First-principles data

## bilayer of α-In2Se3-type In2Te3 (fourfold side up) on α-In2Se3-type In2Te3 (fourfold side down) in AbBcA BcAaB stacking, registry given bottom first, anions in caps
rev-vdW-DF2 results
remark: not checked against measurements; a layer's own planes slip at some shifts, so it may keep its form only by symmetry
interlayer shear mode of rigid layers: 15.2 cm-1
rigid-layer breathing mode frequency: 18.7 cm-1

## bilayer GaSe-structure In$_2$SSe in AbbA CbbC stacking with S faces meeting at the interface (Se-In-In-S below, S-In-In-Se above), registry given bottom first, anions in caps
rev-vdW-DF2 results
remark: not checked against measurements
interlayer shear mode of rigid layers: 16.1 cm-1
rigid-layer breathing mode frequency: 23.7 cm-1